First-principles data

| formula | space group | functional | remark | result |
|---|---|---|---|---|
| Ni7SnGe12O32 | Cm, No. 8 | r2SCANh | - | r2SCANh band gap 1.59 eV |
| inverse trirutile Cr2WO6 | P42/mnm, No. 136 | r2SCANh | - | r2SCANh band gap 2.35 eV; ΔE_g (smallest vertical gap minus band gap, r²SCANh) 0.24 eV |
| Y2NiF8 | C2/m | r2SCANh | - | r2SCANh band gap 5.36 eV; ΔE_g (smallest vertical gap minus band gap, r²SCANh) 0.00 eV |
| NaSmCoWO6 | P21, No. 4 | r2SCANh | 4f levels left out | r2SCANh band gap 2.76 eV; ΔE_g (smallest vertical gap minus band gap, r²SCANh) 0.03 eV |
| calcium chromium fluoride CaCrF5 | C2/c, No. 15 | r2SCANh | - | r2SCANh band gap 4.44 eV; ΔE_g (smallest vertical gap minus band gap, r²SCANh) 0.00 eV |
| orthorhombic perovskite TbFeO3 | - | r2SCANh | 4f levels left out | r2SCANh band gap 3.07 eV; ΔE_g (smallest vertical gap minus band gap, r²SCANh) 0.00 eV |
| Li3FeHP2O8 | P-1, No. 2 | r2SCANh | - | r2SCANh band gap 3.13 eV; ΔE_g (smallest vertical gap minus band gap, r²SCANh) 0.02 eV |
| Ca8ZnFe6SnSi16O48 | C2, No. 5 | r2SCANh | - | r2SCANh band gap 2.67 eV |
| Y16Mo15O48Te | P-1, No. 2 | r2SCANh | - | r2SCANh band gap 1.45 eV |